Simulation summary

With r2SCAN meta-GGA, we obtain for an O atom (neighbours Zn at 1.96 Å (which has 4 O), Zn at 2.02 Å (4 O), In at 2.26 Å (5 O), In at 2.27 Å (6 O); 2.52 Å from the defect) at an O vacancy (charge +2; the missing O was bonded to 2 In and 1 Zn; nearest metals In at 2.1 Å, Zn at 2.2 Å, In at 2.3 Å, Zn at 2.9 Å and In at 2.9 Å) in a-InZnO (In:Zn = 1:1) (remark: such values missed their lab check; a learned potential made the glass) a ¹⁷O quadrupole coupling constant (C_Q) of -2.77 MHz and an electric field gradient asymmetry parameter of 0.41.
With DD-RSH-CAM, we obtain for the point defect Au_Zn in cubic zinc selenide (remark: spin-orbit coupling matters here, and is left out; a charge may not be stable; less sure for a partly filled d or f shell; this method missed its lab check) a (+1/0) CTL above the VBM of 0.40 eV, a donor ionization energy (+1/0) of 2.68 eV, an acceptor ionization energy (0/-1) of 1.02 eV and a (0/-1) CTL below the CBM of 2.06 eV. As measured, ZnSe (F-43m) has a defect level above the valence band of 550 meV (for Au, acceptor, approximate value, photoluminescence) and a defect level above the valence band of 550 meV (for Au, acceptor, approximate value, unstrained ZnSe).
Calculations on the etch step *WBr3 + *Br → WBr4(g) (the W is an adatom, and takes Br from the terrace) on W(110) at a terrace loading of 0.9 Br/nm² (1.13 nm² supercell) with r2SCAN+rVV10 (remark: the initial surface has a lower form; the open-shell product is less sure) yield a ZPE(separated products) − ZPE(reactants) of -0.02 eV.
Calculations on gaseous ZnEt2(NHMe2) (name: (dimethylamine)diethylzinc) with r2SCAN-D4//ωB97X-D3(BJ) (remark: not checked against measurements) yield a VIE of 7.48 eV and an adiabatic ionization energy (AIE) of 6.77 eV.
With rev-vdW-DF2, we obtain for atomic Cl adsorbed on Ni/Si-terminated NiSi(111) precovered with 1.9 acac per nm² (1.54 nm² cell, acac: acetylacetonate) (remark: this method missed its lab check on clean surfaces) a chemisorption or physisorption energy (negative if bound) of -3.83 eV.
Calculations on an O atom (in C2H6AlO3; bonded to C and O; accepting an H bond from O) of the adsorbed product of the step O-AlMe2* + O3 → O-AlMe(CH2-OOOH)* (earlier: AlMe3 monomer binds at O-H and loses Me as CH4) on hydroxylated α-Al2O3(0001) (15.3 bridging OH/nm²) (surface coverage 0.73 nm⁻²) with PBEsol ΔSCF on r2SCAN+rVV10 geometries (remark: not checked against measurements; the product may have lower forms; less sure, as electrons probably drifted into a level that the hole pulls down) yield an O 1s XPS chemical shift referenced to the O-bonded O atom of gas-phase O3 of -4.26 eV.
With scalar-relativistic PBE0, we obtain for an isolated neutral C–Ta atom pair (vs. E_cm, classical scattering on the repulsive part of V(r), lowest state found) (remark: not checked against measurements) a σ_MT(E = 100 eV) of 2.56 Å², a σ_MT(E = 300 eV) of 1.56 Å², a σ_MT(E = 1000 eV) of 0.781 Å² and a σ_MT(E = 3000 eV) of 0.366 Å².
With r2SCAN+rVV10 with HSE06 band edges, we obtain for interstitial F in 2H-MoTe2 (space group P63/mmc) (remark: a lower state may be missing) a (+1/-1) CTL above the VBM of 0.21 eV and a (+1/-1) CTL below the CBM of 0.98 eV.
Calculations on gaseous MnCpF⁻ (septet, anion of: (cyclopentadienyl)fluoromanganese) with r2SCAN-D4//ωB97X-D3(BJ) (remark: a ground state's spin is unsure; the ion may have a lower form) yield an E_elec(S=2) − E_elec(S=3) of 0.07 eV.
Calculations on O on P's site in zinc-blende GaP (space group F-43m) (charge -1, no free-carrier scattering, 1e20 defects/cm³) with r2SCAN + T-matrix and Boltzmann transport (remark: this method missed its lab check on dopants that give free carriers; the defect's scattering is probably a little low) yield a relative reduction in κ_ph (300 K) of 62 % and a 1/κ_defective − 1/κ_pristine at room temperature of 15 m K/kW.
Calculations on the gas-phase reaction FeCpEt(CO)2 → FeEt(CO)2 + Cp with ωB97M-V//PBE0-D3(BJ) (remark: not checked against measurements; unsure, as CCSD(T) disagrees) yield a bond-breaking enthalpy at 298 K of 319.1 kJ mol⁻¹, a reaction Gibbs energy, Δ_rG, at T = 298 K and p = 1 bar of 256 kJ mol⁻¹, a reaction Gibbs energy, Δ_rG, at T = 500 K and p = 1 bar of 213 kJ mol⁻¹ and a reaction Gibbs energy, Δ_rG, at T = 700 K and p = 1 bar of 170 kJ mol⁻¹.
With r2SCAN+rVV10, we obtain for a 3-atom Ag cluster on Ru(0001), with a quarter layer of O in hcp hollows (2×2) (lowest heaped or upright form) (remark: the slab's magnetism may be an artefact) a shortest Ag-Ag distance in the cluster of 2.65 Å, a closest contact with a surface Ru atom of 2.74 Å, a q_B(cluster) of 0.25 e, a cluster net spin magnetic moment from Hirshfeld analysis of 0.0 Bohr magnetons and a metal–support adhesion energy of the whole cluster, with the free cluster held in its adsorbed shape (positive if bound) of 4.54 eV.
With rev-vdW-DF2, we obtain for Al(CH3CH(CH2)CH3)Cl adsorbed on Al-terminated θ-CuAl2(001) a shortest bond from adsorbate Al to surface Al of 2.61 Å, a shortest Cl–Al bond length between adsorbate and surface of 2.38 Å, a length of the Al–C bond in the adsorbed state of 1.99 Å, a longest C-C bond length in the adsorbate of 1.54 Å and a length of the Al–Cl bond in the adsorbed state of 2.34 Å.
With PBE0-D3(BJ)//ωB97X-D3(BJ), we obtain for the gas-phase dissociative ionization e⁻ + CoCl(tmeda) → CoCl⁺ + tmeda + 2 e⁻ (tmeda: tetramethylethylenediamine) (remark: not checked against measurements) an E_th (thermochemical, 0 K) of 10.73 eV.
Calculations on W on Sn's site in rutile SnO2 (space group P42/mnm) with DD-RSH-CAM yield a zero-phonon energy for hole capture at a centre of charge +1 of 2.74 eV, a relaxation energy for hole capture in charge state +1 of 0.93 eV, an average phonon energy ⟨ħω⟩ for hole trapping at a defect of charge +1 of 81 meV, a lower bound to the Huang-Rhys S factor for hole capture at a centre in charge state +1 of 11.4, a classical barrier for nonradiative hole capture in charge state +1 of 0.89 eV and a peak photon energy emitted if hole capture by the +1 charge state is radiative of 1.81 eV.
With r2SCAN+rVV10, we obtain for a surface O atom (bonded to Hf, and to Hf of the adsorbate; accepting an H bond from O; 0.1 Å above the adsorbate-free surface's top heavy atom) beside the adsorbed product of the step O-Hf(MeCp)2(OMe)* + H2O → O-Hf(MeCp)2(OH)* + MeOH (earlier: Hf(MeCp)2Me(OMe) binds at O-H and loses Me as CH4) on hydroxylated m-HfO2(-111) with terminal and bridging OH coverages of 2.3 and 2.3 nm⁻² (surface coverage 0.76 nm⁻²) (remark: the product may have lower forms) an oxygen–hafnium bond length of 2.02 Å, a r(O_surf–Hf_ads) of 1.94 Å and an acceptor···H separation in the H bond accepted from O–H of 2.02 Å.
Calculations on the gas-phase dissociation SiCl(NMe2)2 → Si(NMe2)2 + Cl with ωB97M-V//ωB97X-D3(BJ) (remark: not checked against measurements) yield a bond strength (BDE, 0 K) of 2.80 eV.
Calculations on F_i-B_Si in alpha-quartz silica (q = -1, point group C1) with HSE06 at r2SCAN's lattice yield a ⟨d(B–O)⟩ over 3 O neighbors of the defect B of 1.361 Å and a F-Si bond distance at the defect site of 1.632 Å.
With r2SCAN+rVV10, we obtain for the reaction Zr-O + H2O → Zr-OH + H-O of one molecule with one Zr-O bond in amorphous ZrSiO4 (at one 2.07 Å bond picked for a low transition state, with the attacked Zr bonded to 5 O, and the leaving O to 3 Zr at angles of 99° and 155° to the bond, in the product) (remark: a learned potential made the glass; other bonds change too; the attacked bond doesn't fully break) a Bader charge on the attacked Zr atom of 2.70 e, a Bader effective charge of the departing O atom of -1.33 e, a Bader charge on the O atom of the molecule of -1.35 e and a transferred-H Bader charge of 0.63 e.
With HSE06 on r2SCAN geometries, we obtain for a Zn atom (bonded to 4 O; 3.47 Å from the defect) at interstitial H (charge -1; as a hydroxyl; nearest metals Zn at 2.3 Å, Zn at 2.4 Å, In at 2.7 Å, In at 2.7 Å and In at 3.1 Å) in amorphous 5:1:6 indium-gallium-zinc oxide (remark: such values missed their lab check; a learned potential made the glass; metals trap two of the electrons, and in HSE06 such forms are almost never as stable as charge +1; includes a lasting rearrangement of the glass) a nuclear quadrupole coupling constant C_Q of ⁶⁷Zn of 20.0 MHz.
With LAK on r2SCAN geometries, we obtain for an O atom (bonded to 1 In, 1 Ga and 1 Zn; 2.27 Å from the defect) at an O vacancy holding one H (charge -1; as H on metal; the missing O was bonded to 2 In and 1 Ga; nearest metals Ga at 1.6 Å, In at 1.9 Å, In at 2.3 Å, In at 3.2 Å and Zn at 3.3 Å) in amorphous 1:2:1 indium-gallium-zinc oxide (remark: such values missed their lab check; a learned potential made the glass; metals trap two of the electrons, and in HSE06 such forms are almost never as stable as charge +1) a ¹⁷O quadrupole coupling constant (C_Q) of 5.03 MHz.
Calculations on the reaction CH2CNH* → CH2CN* + H* on Si-terminated IrSi(011) (axes b < a < c) with optB88-vdW//rev-vdW-DF2 (remark: the same calculation in rev-vdW-DF2 missed its lab check) yield an activation energy from the adsorbed reactant of 1.59 eV and an E_a,app (from the gas-phase reactant) of -0.78 eV.
Calculations on Pca2₁ ZrO2 with 6.25% Ti on the cation sites (epitaxially strained to the (111) plane of the polar phase at +1% biaxial strain, in its own lowest-energy orientation, single Zr30Ti2O64 SQS) with HSE06 on r2SCAN+rVV10 geometries (remark: not checked against measurements) yield a computed band-gap energy (counting any defect levels) of 4.70 eV.
With r2SCAN (VASP), we obtain for Cr interstitial at the (111) intrinsic stacking fault in germanium (space group Fd-3m) (net charge +1 e) a Bader charge of Cr at the lowest-energy site in the fault of 0.8 e, a minimum Cr–Ge separation for the most stable site within the fault of 2.692 Å, a chromium Bader net charge away from the fault (bulk-like site) of 0.7 e and a shortest Cr–Ge bond length far from the fault of 2.574 Å.